## Ti2NbZn3 (space group P4/mmm)
HISS+SOC results
near-Fermi-level density of states (DOS, window half-width ≈ 0.2 eV): 0.543 states/eV per atom

## NbAu<sub>4</sub>Ag(110) (space group P4/mmm), thickness t = 6.1 Å
HSE06 results
remark: doubtful: it includes the strain energy of another functional's geometry
surface energy per unit area: 1.27 J m⁻²

## MgGaAlSe<sub>2</sub>STe (space group P1)
HSE06 results
VRH shear modulus G: 20.31 GPa
Young's modulus (Voigt–Reuss–Hill average): 51.57 GPa
ΔE<sub>mix</sub> vs. P1 MgGaAlSe<sub>3</sub>Te and P1 MgGaAlS<sub>3</sub>Te: 2.199 meV/atom
Poisson's ratio (Voigt–Reuss–Hill average): 0.270
longitudinal wave velocity of the polycrystalline aggregate: 4.034 km s⁻¹
transverse elastic wave velocity in the polycrystal: 2.266 km s⁻¹

## Ca<sub>2</sub>Cu<sub>4</sub>AlGe<sub>3</sub> (space group P-4m2), neutral vacant Ge site (Va<sub>Ge</sub>) (5-fold site), supercell of 30 atoms
r²SCAN results
near-Fermi-level density of states (DOS, window half-width ≈ 0.4 eV): 0.381 states/eV per atom

## CdI2-type NiO<sub>2</sub>
LDA results
calculated maximum gap around the Fermi energy: 0.709 eV
calculated energy gap between occupied and unoccupied states: 0.709 eV

## YScInAl (space group F-43m)
GGA-PBEsol results
bulk modulus K: 71 GPa

## K<sub>2</sub>AuBi (space group Cmcm)
mTASK results
calculated maximum gap around the Fermi energy: 2.274 eV
calculated energy gap between occupied and unoccupied states: 2.274 eV

## Ti<sub>3</sub>FeRh<sub>2</sub>(110) (space group P4/mmm), thickness t = 8.2 Å
HISS results
near-Fermi-level density of states (DOS, window half-width ≈ 0.2 eV): 0.573 states/eV per atom

## Ti<sub>5</sub>RhPd<sub>4</sub> (space group P4/mmm), substitutional W impurity at the Ti site (W<sub>Ti</sub>) (site 3 of 3), site fraction 1/20
GGA-PBEsol results
substitution energy E<sub>sub</sub>: 1.31 eV

## Li<sub>4</sub>SrBi<sub>2</sub>(11-20) (space group R-3m), thickness t = 4.8 Å
r2SCAN+rVV10 results
calculated smallest valence-to-conduction band gap at the same k-point: 0.919 eV

## Ag<sub>3</sub>AsO<sub>4</sub> (space group P-43n), substitutional Ga impurity at the As site (Ga<sub>As</sub>), site fraction 1/4
HSE06 results
near-Fermi-level density of states (DOS, window half-width ≈ 0.4 eV): 0.350 states/eV per atom

## BaGaAl (space group P3m1), neutral Ba self-interstitial (Ba<sub>i</sub>), relative to the pure elements, supercell of 54 atoms
HSE06 results
remark: doubtful: it includes the strain energy of another functional's geometry
defect formation energy: 2.10 eV

## MoSTe (space group P3m1), P substituting for S (site 1 of 3), 1 in 12
r2SCAN+D3(BJ)-ATM+SOC results
substitution energy E<sub>sub</sub>: 1.37 eV

## Ga<sub>3</sub>N<sub>2</sub>P (space group P3m1), substitutional In impurity at the Ga site (In<sub>Ga</sub>) (next to 1 N), site fraction 1/12
r²SCAN results
lattice parameter a: 3.412 angstrom
c: 8.571 angstrom
mean dopant–nearest-neighbour distance: 2.120 angstrom
relative change in mean atomic volume: 2.452 %

## HfPdSi (space group P-62m)
r²SCAN results
E<sub>f</sub>: -0.93 eV/atom

## PtSi2 (space group Fm-3m)
GGA-PBEsol results
near-Fermi-level density of states (DOS, window half-width ≈ 0.4 eV): 0.314 states/eV per atom

## Ti3Ru3Ni2Al2 (space group Amm2), (010) surface, 6.2 Å film
GGA-PBEsol results
near-Fermi-level density of states (DOS, window half-width ≈ 0.2 eV): 0.774 states/eV per atom

## ScVO3 (space group R-3)
GGA-PBEsol results
mean atomic volume: 10.6 Å³ per atom

## ordered TaW$_{0.5}$Mo$_{0.5}$P$_{2}$ (space group P-6m2)
r²SCAN results
calculated band-gap energy: 0.00 eV

## Ti<sub>6</sub>NO(10-11) (space group P-31c), thickness t = 8.0 Å
r²SCAN results
average nearest-neighbor distance: 2.040 angstrom
slab thickness between the outermost nuclei: 7.394 angstrom
minimum distance between any two atoms: 1.960 angstrom

## α-quartz GeO<sub>2</sub> (space group P3<sub>1</sub>21), substitutional Ir impurity at the Ge site (Ir<sub>Ge</sub>), site fraction 1/9
rSCAN results
remark: doubtful: it includes the strain energy of another functional's geometry
substitution energy E<sub>sub</sub>: 6.14 eV

## La<sub>2</sub>Ir<sub>2</sub>ZnPd (space group C2/m)
PET-OMAD-S (machine-learned potential) results
VRH shear modulus G: 39.34 GPa
Young's modulus (Voigt–Reuss–Hill average): 107.2 GPa
ΔE<sub>mix</sub> vs. Imma LaIrPd and Imma LaIrZn: -56.36 meV/atom
Poisson's ratio (Voigt–Reuss–Hill average): 0.363
longitudinal wave velocity of the polycrystalline aggregate: 3.858 km s⁻¹
transverse elastic wave velocity in the polycrystal: 1.789 km s⁻¹

## MgCd<sub>2</sub>Te<sub>2</sub>Se (space group P1)
HSE06 results
calculated band-gap energy: 1.98 eV

## Sr<sub>2</sub>MnSi<sub>2</sub>O<sub>7</sub> melilite, neutral vacant Mn site (Va<sub>Mn</sub>), relative to the pure elements, supercell of 48 atoms
GGA-PBEsol results
defect formation energy: 2.63 eV